According to r²SCAN, BaSrRu4Ge2AsP (No. 38) has a mean distance from Ba to its 22 nearest neighbours of 3.637 Å.